At the PBEsol level, orthorhombic Na2CdCl4 (sodium cadmium chloride) in Cmmm, orthorhombic (on the lattice of Na2MgCl4) shows a lowest optical phonon at the zone centre (negative if imaginary) of 63.87 cm⁻¹, a mean electronic relative permittivity of 2.824 and a long-wavelength refractive index (mean over directions) of 1.680. According to HSE06, SrNb2Pt2 in I4/mmm has a formation energy of -0.3 eV per atom. At the r²SCAN level, trigonal ordered LiBa0.5Ca0.5Sb in P-3m1, trigonal shows a formation energy of -1.1 eV per atom. At the DD-RSH-CAM level, KBeN in Cmce shows a calculated band gap of 3.4 eV.